We ran r2SCAN on MgMnRu4Ga2 (P4/mmm, No. 123) and found that its total magnetic moment per atom is 0.00 Bohr magnetons per atom.
We ran r2SCAN+U+rVV10 on FrV2Br6 (C2/m) and found that its total magnetic moment per atom is 0.56 Bohr magnetons per atom.
When Pu2Rh3As (R-3m, No. 166) is calculated with r2SCAN, the total magnetic moment per atom is 0.00 Bohr magnetons per atom.
We ran r2SCAN on K2TeF7 (C2/c, No. 15) and found that its total magnetic moment per atom is 0.00 Bohr magnetons per atom.